First-principles data

Q: What does HSE06 on r²SCAN geometries give for InGaZnO4:Si (R3m, 11.1% substitution on the In site, [Si] = 1.4×10²¹ cm⁻³) (periodically doped crystal, Ga and Zn segregated by layer, neutral dopants, cell held at the pristine r2SCAN size and shape, no spin-orbit interaction) (remark: this method missed its lab check)?
A: The theoretical change in the gap between the host-like VBM and CBM on doping is -0.277 eV.

Q: What does LAK on r²SCAN geometries give for heavily doped InAs (F-43m) with 3.12% substitution of As by Bi ([Bi] = 5.6×10²⁰ cm⁻³) (periodic dopant array, charge state q = 0, cell fixed to the undoped r2SCAN+rVV10 lattice, no SOC) (remark: the same calculation in HSE06 missed its lab check)?
A: The theoretical change in the gap between the host-like VBM and CBM on doping is -0.062 eV.

Task: estimate the LAK on r²SCAN geometries result for Sb-doped SiGe (F-43m, 6.25% of Si sites substituted, 1.5×10²¹ cm⁻³) (ordered alloy supercell, periodic charge-neutral doping, pristine r2SCAN lattice constants, SOC not included) (remark: the same calculation in HSE06 missed its lab check).
Answer: theoretical change in the gap between the host-like VBM and CBM on doping -0.036 eV

Q: What does r²SCAN give for Si (Fd-3m) with Te on 0.463% of the Si sites (2.3×10²⁰ cm⁻³) (periodic array of neutral dopants, at the undoped r2SCAN lattice, no spin-orbit coupling) (remark: not checked against measurements; its carriers are neither clearly free nor bound)?
A: The theoretical change in the gap between the host-like VBM and CBM on doping is -0.048 eV.

Task: estimate the r²SCAN result for 3C-SiC (F-43m) with Ge on 3.12% of the Si sites (1.5×10²¹ cm⁻³) (periodic array of neutral dopants, at the undoped r2SCAN lattice, no spin-orbit coupling) (remark: the same calculation in HSE06 missed its lab check).
Answer: theoretical change in the gap between the host-like VBM and CBM on doping 0.011 eV

Task: estimate the TASK on r²SCAN geometries result for SnO2 (P42/mnm) with Hf on 3.12% of the Sn sites (8.6×10²⁰ cm⁻³) (periodic array of neutral dopants, at the undoped r2SCAN lattice, no spin-orbit coupling) (remark: the same calculation in HSE06 missed its lab check).
Answer: theoretical change in the gap between the host-like VBM and CBM on doping 0.119 eV

Task: estimate the r²SCAN result for Ge (Fd-3m) with As on 0.463% of the Ge sites (2.0×10²⁰ cm⁻³) (periodic array of neutral dopants, at the undoped r2SCAN lattice, no spin-orbit coupling, conduction band edge taken at L) (remark: the same calculation in HSE06 missed its lab check; the band edge that is followed isn't the host's outermost in this method).
Answer: theoretical change in the gap between the host-like VBM and CBM on doping -0.016 eV

Q: What does HSE06 on r²SCAN geometries give for InGaZnO4:Lu (R3m, 11.1% substitution on the In site, [Lu] = 1.4×10²¹ cm⁻³) (periodically doped crystal, Ga and Zn segregated by layer, neutral dopants, cell held at the pristine r2SCAN size and shape, no spin-orbit interaction) (remark: this method missed its lab check)?
A: The theoretical change in the gap between the host-like VBM and CBM on doping is 0.129 eV.

Task: estimate the LAK on r²SCAN geometries result for heavily doped GaAs (F-43m) with 1.56% substitution of Ga by Be ([Be] = 3.4×10²⁰ cm⁻³) (periodically repeated neutral dopants, lattice constants fixed at the undoped r2SCAN values, no SOC) (remark: the same calculation in HSE06 missed its lab check).
Answer: theoretical change in the gap between the host-like VBM and CBM on doping 0.002 eV

Task: estimate the TASK on r²SCAN geometries result for Fd-3m Si_(1−x)Bi_x with x = 0.463% (2.3×10²⁰ substitutional Bi atoms per cm³) (periodically repeated neutral dopants, lattice constants fixed at the undoped r2SCAN values, no SOC) (remark: the same calculation in HSE06 missed its lab check).
Answer: theoretical change in the gap between the host-like VBM and CBM on doping -0.029 eV

Task: estimate the TASK on r²SCAN geometries result for cubic SiC (3C, F-43m) with 3.12% of the silicon atoms replaced by bismuth (1.5×10²¹ cm⁻³) (periodically repeated neutral dopants, lattice constants fixed at the undoped r2SCAN values, no SOC) (remark: the same calculation in HSE06 missed its lab check).
Answer: theoretical change in the gap between the host-like VBM and CBM on doping -0.004 eV

Task: estimate the r²SCAN result for Si3Ge (P-4m2) with In on 1.04% of the Si sites (3.8×10²⁰ cm⁻³) (ordered alloy, periodic array of neutral dopants, site beside 2 Si and 2 Ge, at the undoped r2SCAN lattice, site symmetry mm2, no spin-orbit coupling) (remark: the same calculation in HSE06 missed its lab check; another form is close in energy, and other methods may prefer it).
Answer: theoretical change in the gap between the host-like VBM and CBM on doping -0.104 eV